DFT results

Compound	Symmetry	Theory	ρλ product along the least favorable axis [×10⁻¹⁶ Ω m²]
Sn$_{3}$Zr$_{2}$Sc$_{4}$N$_{3}$	C2/c, No. 15	DFT-r2SCAN	38.2